{"compound": "a Si dangling bond (backed by two Si and one O) near the interface of HfO2/SiO2 on Si(001)", "system": "0.6 Å into the Si from interface 1, the upper (001) face of Si against SiO2, total charge 0, reaction: Si-H + HCl → Si-Cl + H2", "method": "HISS", "remark": "one path at one site in one model; the products have a lower arrangement; not checked against measurements", "energy of the final state with respect to the neutral passivated site alone and a free HCl molecule [eV]": 0.18}